First-principles data

AuSn4 (space group I41/a), (110) surface, 4.4 Å film by r2SCAN -> nearest-neighbor distance averaged over all atoms 2.769 Å, extent of the slab's atomic coordinates along the surface normal 2.755 Å, min. internuclear distance 2.716 Å
Ti-Co-Ni-Al compound TiCoNiAl (space group F-43m), palladium substitutional on cobalt (Pd_Co), site fraction 1/8 by PET-OMat-S (machine-learned potential) -> substitution energy E_sub -0.19 eV
LiYS2 (space group I41/amd), neutral Y-on-Li antisite, 32-atom cell by PBEsol (remark: doubtful: the moment doesn't fit the electron count, so bands are partly filled on this k-mesh) -> net spin magnetic moment per cell 0.686 μB, maximum local spin moment 0.074 μB
Au-Ag-Al compound Au5Ag4Al (space group P4/mmm), (110) face, 6.2 Å slab by HSE06 -> E_vac − EF 4.45 eV
W-Pt-Ag compound WPt6Ag (space group P4/mmm) by HSE06 -> density of states within about 0.4 eV of the Fermi energy 0.483 states/eV per atom
Ca-Ir-Pt compound Ca4IrPt (space group C2/c), (001) face, 10.5 Å slab by r2SCAN -> density of states within about 0.2 eV of the Fermi energy 0.535 states/eV per atom
Hf3CuZn8 (space group Cm), neutral Zn vacancy (site 4 of 4), 36-atom cell, from the pure elements by PBEsol (remark: doubtful: it relaxed to a cell whose proportions differ from the given one's by over 8%) -> formation enthalpy 0.98 eV
potassium lithium fluoride (KLi2F3) (space group I4/mmm), (100) face, 7.5 Å slab by HSE06 -> nearest-neighbor distance averaged over all atoms 1.997 Å, extent of the slab's atomic coordinates along the surface normal 5.828 Å, min. internuclear distance 1.803 Å
ordered Rb1.5K0.5ZnGe (space group Pm), neutral vacant germanium site (Va_Ge) (site 2 of 2), supercell of 32 atoms by PBEsol (remark: doubtful) -> net spin magnetic moment per cell 0.500 μB, maximum local spin moment 0.017 μB
chalcopyrite silver aluminium selenide (space group I-42d), antimony substitutional on selenium (Sb_Se), site fraction 1/16 by PBEsol -> calculated gap between the highest occupied and lowest unoccupied levels 0.084 eV
Zn8InGa3Mg4 (space group P-1) by PET-OMAD-S (machine-learned potential) (remark: doubtful) -> mixing energy relative to Zn2GaMg and Zn2InMg in the C2/m structure 4.099 meV/atom
Co-Cu compound Co7Cu (space group R-3m) by r2SCAN+rVV10 -> density of states within about 0.4 eV of the Fermi energy 0.727 states/eV per atom, near-EF spin polarization -64.50 %, maximum local spin moment 1.933 μB